Computed values

compound, symmetry, theory, result
CuAu3Al2, C2/m, DFT-r2SCAN, unscreened plasma energy of free electrons 5.83 eV; least unscreened plasma energy over polarisations 5.41 eV; plasmonic quality −ε1/ε2 at 633 nm 0.52; sunlight absorbed by an opaque piece 31 %; daylight through a 10 nm film 23 %; width of hyperbolic range 0.00 eV
SrMgAu2Sn, I-4m2, DFT-r2SCAN, mean interband ε2 from 800 to 2500 nm 26